Calculated properties

When a (111)-oriented surface of L12 Ni₃Fe in Pm-3m (8.1 Å thick) is calculated with WC, the electronic density of states near the Fermi level (within about 0.2 eV) is 0.830 states/eV per atom and the maximum spin magnetic moment on a single atom is 2.891 Bohr magnetons.
When TiN is calculated with PBEsol, the electronic density of states near the Fermi level (within about 0.2 eV) is 0.424 states/eV per atom and the ⟨v_F⟩ is 7.021 10⁵ m/s.
When Pd₂SnGe in Pmn2₁ is calculated with PBEsol, the electronic density of states near the Fermi level (within about 0.2 eV) is 0.225 states/eV per atom.
We ran PBEsol on a (11-20)-oriented surface of AuCuSnBi in P3m1 (8.7 Å thick) and found that its electronic density of states near the Fermi level (within about 0.2 eV) is 0.439 states/eV per atom.
We ran PBE on hcp Ti and found that its electronic density of states near the Fermi level (within about 0.2 eV) is 1.092 states/eV per atom and its ⟨v_F⟩ is 2.714 10⁵ m/s.
When a (100)-oriented surface of WTa in Cmmm (12.8 Å thick) is calculated with PBEsol, the electronic density of states near the Fermi level (within about 0.2 eV) is 0.985 states/eV per atom.
When a (11-20)-oriented surface of PtAg₃Cu₄ in R3m (5.4 Å thick) is calculated with LDA, the electronic density of states near the Fermi level (within about 0.2 eV) is 0.357 states/eV per atom.
We ran r²SCAN on a (110)-oriented surface of Fe₃CoB₂ in Fmm2 (5.3 Å thick) and found that its electronic density of states near the Fermi level (within about 0.2 eV) is 0.492 states/eV per atom, its spin polarization around the Fermi energy is -47.88 % and its maximum spin magnetic moment on a single atom is 2.746 Bohr magnetons.
When Ta₃CN₂ in Amm2 is calculated with RPBE, the electronic density of states near the Fermi level (within about 0.2 eV) is 0.219 states/eV per atom.
We ran rVV10 on tetragonal SnO and found that its electronic density of states near the Fermi level (within about 0.2 eV) is 0.034 states/eV per atom.
When MgPt₂Al in P2₁ is calculated with r²SCAN, the electronic density of states near the Fermi level (within about 0.2 eV) is 0.385 states/eV per atom.
When a (010)-oriented surface of CoNiGe₂ in Pmn2₁ (10.7 Å thick) is calculated with LDA, the electronic density of states near the Fermi level (within about 0.2 eV) is 0.844 states/eV per atom.